Simulation summary

[Meep, on r2SCAN] platinum monoboride (PtB) in P6_3/mmc: wire-grid extinction ratio at 193 nm = 22.2 dB, wire-grid transmittance at 193 nm = 31 %
[Meep, on r2SCAN with the gap of HSE06] ZnAs2Cl2 in P2/m: wire-grid extinction ratio at 193 nm = 29.7 dB, wire-grid transmittance at 193 nm = 29 %
[Meep, on r2SCAN] Gd2RuN3 in Immm: wire-grid extinction ratio at 193 nm = 34.6 dB, wire-grid transmittance at 193 nm = 25 %
[Meep, on r2SCAN+rVV10 with the gap of HSE06] lanthanum oxytelluride (La2O2Te) in I4/mmm: wire-grid extinction ratio at 193 nm = 38.7 dB, wire-grid transmittance at 193 nm = 25 %
[Meep, on r2SCAN+D4 with the gap of G0W0 from r2SCAN] Br2 Cd2 I2 Te3 in P-3m1, gap: G0W0, wavelength: 193, period: 100, width: 30, height: 150: wire-grid extinction ratio at 193 nm = 30.8 dB, wire-grid transmittance at 193 nm = 29 %
[Meep, on r2SCAN+rVV10] Hg2 I2 Mg2 Te3 in P-3m1: wire-grid extinction ratio at 193 nm = 24.2 dB, wire-grid transmittance at 193 nm = 29 %
[Meep, on r2SCAN with the gap of HSE06] H6 Ir1 Y1 in R-3m: wire-grid extinction ratio at 193 nm = 27.8 dB, wire-grid transmittance at 193 nm = 28 %
[Meep, on r2SCAN+U with the gap of HSE06] Hf1 O6 Ti1 V1 in P4_2nm: wire-grid extinction ratio at 193 nm = 39.0 dB, wire-grid transmittance at 193 nm = 28 %
[Meep, on r2SCAN with the gap of HSE06] Cl2 Gd2 O4 Te1 Y2 in I4/mmm: wire-grid extinction ratio at 193 nm = 35.3 dB, wire-grid transmittance at 193 nm = 24 %
[Meep, on r2SCAN with the gap of HSE06] Al2 La1 Nb1 O9 Sr2 in P-3m1: wire-grid extinction ratio at 193 nm = 47.6 dB, wire-grid transmittance at 193 nm = 28 %
[Meep, on r2SCAN with the gap of HSE06] Ba2 Fe4 O1 S5 in P2_1: wire-grid extinction ratio at 193 nm = 57.6 dB, wire-grid transmittance at 193 nm = 28 %
[Meep, on r2SCAN with the gap of HSE06] Al1 Ba4 La4 N3 O21 Ti7 in P1, gap: HSE06, wavelength: 193, period: 100, width: 27, height: 150: wire-grid extinction ratio at 193 nm = 39.3 dB, wire-grid transmittance at 193 nm = 36 %
[Meep, on r2SCAN+rVV10 with the gap of HSE06] MgSb2O4 in P42/mbc: wire-grid extinction ratio at 193 nm = 28.6 dB, wire-grid transmittance at 193 nm = 30 %
[Meep, on r2SCAN+rVV10 with the gap of HSE06] kyawthuite (bismuth antimonate): wire-grid extinction ratio at 193 nm = 29.9 dB, wire-grid transmittance at 193 nm = 25 %
[Meep, on r2SCAN with the gap of HSE06] Ca1 Ge1 N3 Na1 Sr1 in C2/m: wire-grid extinction ratio at 193 nm = 41.5 dB, wire-grid transmittance at 193 nm = 28 %
[Meep, on r2SCAN] Ca3 Gd4 Na1 Nb1 O28 Ta4 Ti3 in P2/m, gap: own, wavelength: 193, period: 100, width: 30, height: 150: wire-grid extinction ratio at 193 nm = 26.2 dB, wire-grid transmittance at 193 nm = 33 %
[Meep, on r2SCAN with the gap of G0W0 from r2SCAN] DyBi2O4Cl in P4/mmm, gap: G0W0, wavelength: 193, period: 100, width: 30, height: 150: wire-grid extinction ratio at 193 nm = 47.4 dB, wire-grid transmittance at 193 nm = 15 %